DFT results

With HSE06, we obtain for B on Si's site near the interface of Si4O5N2 on Si(001) (1.1 Å into the Si from interface 1) (remark: one site in one model; shallow levels aren't counted) a charge state of lowest formation energy with E_F at the silicon valence band edge of 1 e and a q(E_F = E_C), Si of -1 e.
With r2SCAN, we obtain for H_i close to the Si(111)–Si3N4 boundary (within amorphous Si3N4, 5.4 Å off interface 1, attached to 1 N in charge state q = +1, to 1 Si in charge state q = -1) (remark: one site in one model; shallow levels aren't counted; its depth differs with its charge) a charge state of lowest formation energy with E_F at the silicon valence band edge of 1 e and a q(E_F = E_C), Si of -1 e.